According to r2SCAN with HSE06 band edges, a Ti_{i} center in defect spinel Zn2Ti3O8 (in the growth that favours it most) (remark: further charges may be stable) has a formation energy with Fermi level in mid gap of -3.66 eV.

According to r2SCAN with HSE06 band edges, Sc on Si's site in α-Si3N4 in P31c (site 6c at 0.08 0.51 0, in the growth that favours it most) (remark: further charges may be stable) has a formation energy with Fermi level in mid gap of 1.71 eV.

At the r2SCAN with HSE06 band edges level, a Sr_{i} center in monoclinic Sr2VN3 in C2/c (in the growth that favours it most) (remark: further charges may be stable) shows a formation energy with Fermi level in mid gap of 2.11 eV.

According to r2SCAN with HSE06 band edges, interstitial O in Mg2SiO4 in Cmc21 (in the growth that favours it most) has a formation energy with Fermi level in mid gap of 3.48 eV.

At the r2SCAN with HSE06 band edges level, a La_{i} center in monoclinic LaTa3O9 in C2/m (in the growth that favours it most) (remark: further charges may be stable; Its formation energy is below zero at every Fermi level, so either the crystal takes up this defect in bulk, or a competing phase that would limit it isn't listed) shows a formation energy with Fermi level in mid gap of -6.47 eV.

At the r2SCAN+rVV10 with HSE06 band edges level, a Va_{Zn} center in orthorhombic Cd2ZnTe2Se in Cmc2_1 (in the growth that favours it most) (remark: further charges may be stable) shows a formation energy with Fermi level in mid gap of 0.96 eV.

According to r2SCAN with HSE06 band edges, a H_{i} center in rhombohedral Ca3N2 in R-3c (in the growth that favours it most) has a formation energy with Fermi level in mid gap of 0.02 eV.

According to r2SCAN with HSE06 band edges, V on Ca's site in CaB2C2 in I4/mcm (in the growth that favours it most) has a formation energy with Fermi level in mid gap of 3.10 eV.

At the r2SCAN with HSE06 band edges level, a Va_{Y} center in tetragonal Y2Hf2O5Se2 in I4/mmm (in the growth that favours it most) shows a formation energy with Fermi level in mid gap of 0.23 eV.

According to r2SCAN with HSE06 band edges, Co on Mo's site in Sr2CaMoO6 in P21/c (in the growth that favours it most) has a formation energy with Fermi level in mid gap of 1.94 eV.

According to r2SCAN+rVV10 with HSE06 band edges, a Zr_{Y} center in Y2ZnSe4 spinel (in the growth that favours it most) (remark: Its formation energy is below zero at every Fermi level, so either the crystal takes up this defect in bulk, or a competing phase that would limit it isn't listed) has a formation energy with Fermi level in mid gap of -0.77 eV.

According to r2SCAN with HSE06 band edges, a H_{i} center in cubic Y2(CO3)3 in I2_13 (in the growth that favours it most) has a formation energy with Fermi level in mid gap of 1.71 eV.

According to r2SCAN with HSE06 band edges, a Mg_{La} center in orthorhombic Sr2LaGaO5 in Fmmm (in the growth that favours it most) has a formation energy with Fermi level in mid gap of 0.28 eV.

At the r2SCAN with HSE06 band edges level, vanadium substituting for Zn in rhombohedral YZnPO in R-3m (in the growth that favours it most) shows a formation energy with Fermi level in mid gap of 1.23 eV.

At the r2SCAN with HSE06 band edges level, an As_{Ga} center in orthorhombic Ga5As3S3 in Pmm2 (site 1a at 0 0 0, in the growth that favours it most) (remark: further charges may be stable) shows a formation energy with Fermi level in mid gap of 1.75 eV.

At the r2SCAN with HSE06 band edges level, a Si_{Ga} center in tetragonal Sr2CuGaO3S in P4/nmm (in the growth that favours it most) shows a formation energy with Fermi level in mid gap of 2.48 eV.